* YHBrI (space group P-3m1): optB88-vdW mean atomic volume 24.0 Å³/atom
* CsGeBiI6 (space group P-31m): PBEsol mean atomic volume 45.6 Å³/atom
* Cr4Mo3 (space group C2/m), +0.75% biaxial strain in the (001) plane: r2SCAN mean atomic volume 13.4 Å³/atom
* YCo (space group Cmcm), -3% uniaxial strain along [100]: r2SCAN mean atomic volume 19.9 Å³/atom
* Sc2AsSb (space group R-3m), +0.75% biaxial strain in the (10-10) plane: PET-OMAD-S (machine-learned potential) mean atomic volume 22.2 Å³/atom
* CsKCd2As2 (space group P3m1): r2SCAN mean atomic volume 35.7 Å³/atom
* CsNiO2 (space group Cmcm), spins ferromagnetic: MS1 mean atomic volume 22.5 Å³/atom
* MgRh4In3 (space group Cmmm): PET-OMAD-S (machine-learned potential) mean atomic volume 15.8 Å³/atom